Within optB88-vdW//rev-vdW-DF2, surface-bound SiH3 on the Ni-terminated (100) plane of delta-phase Ni2Si (unit-cell axes b < a < c) (in-plane cell area 1.05 nm²) (remark: not checked against measurements) is found to have an E_f per adsorbate at 7.6 nm⁻² (average, referenced to SiH4(g) and H2(g)) of -0.68 eV.

MoO2Cl2 adsorbed on a full inhibitor layer of butanethiol (bound by BuSH → C4H9S* + H*; 0.8 per nm²) on clean amorphous HfO2 (A = 1.19 nm² per cell) was studied in rev-vdW-DF2//r2SCAN+rVV10 (remark: not checked against measurements; one patch of a glass that a learned potential made), where its adsorption energy of the intact molecule, negative when bound equals -2.09 eV.

One impact of a neutral 50 eV Ar atom on amorphous SiO2 with a free OH surface concentration of 1.4 × 10¹⁴ cm⁻² (incident at 30° from the normal, on a line that passes 1.84 Å from O 1.0 Å below the top and 1.53 Å from O 2.8 Å below the top, slab at 0 K, depths below the host's highest atom, negative above it) was studied in r2SCAN molecular dynamics (remark: one trajectory, not a mean; a learned potential made the glass), where its ΔE_pot at 130.6 fs equals 9.23 eV and its ΔE_pot at 171.1 fs equals 8.61 eV.

Within r2SCAN+rVV10, the reaction GeH4(g) + H* → GeH3* + H2(g) (exchange with a surface group; the molecule's Ge atom gives one of its own H atoms to the leaving group, and takes the surface's) at a surface Si atom on (111) face of silicon capped with hydrogen atoms (A = 1.15 nm² per surface cell) (remark: the saddle covers only part of the step) is found to have a change in activation energy on including ZPE, with the adsorbed state as the initial state of -0.12 eV and a ZPE(TS) − ZPE(separated reactants) of -0.09 eV.

Within PBEsol on r2SCAN geometries, Ti on Si's site in NiSi [Pnma] (remark: not checked against measurements) is found to have a defect formation energy of dissolved Ti, chemical potentials fixed by bulk Ti and bulk Si of 0.75 eV.

The removal of one surface atom as TiF4(g) on anatase-phase TiO2(101) slab, bare at the start, after O → 2 F replacement at 1.7 O sites per nm² (surface area of 1.16 nm² per cell) was studied in RPBE//r2SCAN+rVV10 (remark: not checked against measurements; an upper bound), where its removal energy of the most easily removed site found, with surface species providing any ligands equals 2.66 eV.

Within DD-RSH-CAM, the point defect As(i) in monoclinic Al7BN8 [No. 8] (chemically ordered alloy) (remark: a lower state may be missing; a further charge may be stable; the carriers may be the host's own; a charge may not be stable; this method missed its lab check) is found to have a lowest thermodynamically stable charge state of -3 e.

Within r2SCAN meta-GGA, diffusion of the Si self-interstitial along the coincidence interface of tetragonal MoSi2(110) with β-Si3N4(0001) (3:1 coincidence cell, rotation angle 29.9°, Si3N4 strained by 3.1% and 2.8%) (remark: this method missed its lab check; an idealized interface) is found to have a segregation energy referenced to the identical defect in bulk MoSi2 (negative values favor segregation) of -6.22 eV.